DFT results

1. Mn2Fe21B6 (Fm-3m): r2SCAN mass per unit volume 7.35 g cm⁻³, energy relative to the most stable decomposition products 52 meV atom⁻¹, E_coh per atom 5.00 eV atom⁻¹, electronic density of states at the Fermi level N(E_F) 0.69 per eV per atom
2. cubic BAs: r2SCAN r2SCAN Boltzmann-transport lattice thermal conductivity κ_l along the best-conducting direction at 300 K 1412.33 W m⁻¹ K⁻¹